Computed values

Task: estimate the r²SCAN+rVV10 result for Si on the Mo site in hexagonal MoTe2.
Answer: Q_Bader(Si), q = +2 0.42 e, Q_Bader(Si), q = 0 0.46 e, Q_Bader(Si), q = -1 0.50 e and Q_Bader(Si), q = -2 0.47 e

Task: estimate the DFT-HSE06 result for Si replacing Ti in the TiN(001) / a-HfO2 / TiN(001) stack with 5.2 O atoms per nm² in excess (0.9 Å from the electrode's outer plane at interface 1, at a site bonded to 5 N + 1 O, 8.6×10¹³ per cm²) (remark: one site in one model; the defect moves or rebonds away from this site; includes another atom's leaving its site).
Answer: Q_Bader(Si) 3.20 e

Q: What does DFT-r2SCAN give for an interstitial Si atom in trigonal FOY (remark: the guest may have taken a host atom's site)?
A: The Q_Bader(Si), q = +4 is 3.30 e.

Task: estimate the DFT-r2SCAN result for Si on the O site in B-O5Ta2 (on the 4e site with 2 Ta neighbours at a mean 1.91 Å).
Answer: Q_Bader(Si), q = +6 3.33 e, Q_Bader(Si), q = +4 2.48 e and Q_Bader(Si), q = +2 2.05 e

Q: What does DFT-PBEsol give for Si on Mo's site in a stack of monoclinic HfO2(010) between Mo(110) electrodes with 5.6 more O per nm² (in the electrode's outer plane at interface 1, at a site bonded to 9 Mo + 2 O, 9.4×10¹³ per cm²) (remark: one site in one model; includes another atom's leaving its site)?
A: The Q_Bader(Si) is -0.30 e.

Task: estimate the DFT-r2SCAN result for Si on the O site in anatase (O2Ti).
Answer: Q_Bader(Si), q = +6 3.33 e and Q_Bader(Si), q = +4 2.55 e

Q: What does DFT-r2SCAN give for Si on the O site in hexagonal La2O3 (on the 2d site with 4 La + 3 O neighbours at a mean 2.60 Å)?
A: The Q_Bader(Si), q = +6 is 3.29 e, the Q_Bader(Si), q = +4 is 1.88 e, the Q_Bader(Si), q = 0 is -0.48 e and the Q_Bader(Si), q = -2 is -1.53 e.

Q: What does DFT-r2SCAN give for an interstitial Si atom in AlN?
A: The Q_Bader(Si), q = +2 is 1.50 e, the Q_Bader(Si), q = -1 is -0.62 e and the Q_Bader(Si), q = -2 is -1.28 e.